Simulation summary

SrInAsO (P63mc); r²SCAN; largest shear thickness coupling k2: 5.7 %; largest clamped film e31f: 0.51 C/m²; largest harvesting figure: 2.5 GPa